{"compound": "orthorhombic Mg3TeSe2", "space_group": "Immm", "method": "r2SCAN+rVV10", "total magnetic moment per atom [μB per atom]": 0.0}
{"compound": "triclinic Bi3SbO7", "space_group": "P-1", "method": "hybrid DFT (HSE06)", "total magnetic moment per atom [μB per atom]": 0.0}
{"compound": "Nb2SbS2", "space_group": "P21/m", "method": "DFT (r2SCAN)", "total magnetic moment per atom [μB per atom]": 0.0}
{"compound": "hexagonal LiBaAs", "space_group": "P-6m2", "method": "DFT (r2SCAN)", "total magnetic moment per atom [μB per atom]": 0.0}
{"compound": "orthorhombic SrSnO3", "space_group": "Pnma", "method": "r2SCAN+rVV10", "total magnetic moment per atom [μB per atom]": 0.0}
{"compound": "tetragonal CsPb12", "space_group": "I4/mmm", "method": "DFT (r2SCAN)", "total magnetic moment per atom [μB per atom]": 0.0}
{"compound": "aragonite-type PrBO3", "method": "DFT (r2SCAN)", "remark": "4f moments left out", "total magnetic moment per atom [μB per atom]": 0.0}
{"compound": "monoclinic ZrCu3Si2", "space_group": "C2/m", "method": "r2SCAN+rVV10", "total magnetic moment per atom [μB per atom]": 0.0}
{"compound": "ZnBe2S3", "space_group": "Fdd2", "method": "DFT (r2SCAN)", "total magnetic moment per atom [μB per atom]": 0.0}
{"compound": "tetragonal LiSmMo2O8", "space_group": "I-4", "method": "DFT (r2SCAN)", "remark": "4f moments left out", "total magnetic moment per atom [μB per atom]": 0.0}
{"compound": "tetragonal CaCd2ZnSe4", "space_group": "I-42m", "method": "r2SCAN+rVV10", "total magnetic moment per atom [μB per atom]": 0.0}
{"compound": "Ba3Bi2TeO9", "space_group": "P-3c1", "method": "r2SCAN+rVV10", "total magnetic moment per atom [μB per atom]": 0.0}
{"compound": "WO2F", "space_group": "C2/c", "method": "r2SCAN+U", "total magnetic moment per atom [μB per atom]": 0.0}
{"compound": "orthorhombic Sm3Co6Sn5", "space_group": "Immm", "method": "DFT (r2SCAN)", "remark": "4f moments left out", "total magnetic moment per atom [μB per atom]": 0.0}
{"compound": "orthorhombic Ga2VO4", "space_group": "Imma", "method": "r2SCANh", "total magnetic moment per atom [μB per atom]": 0.0}
{"compound": "orthorhombic ScAsTe", "space_group": "Pnma", "method": "hybrid DFT (HSE06)", "total magnetic moment per atom [μB per atom]": 0.0}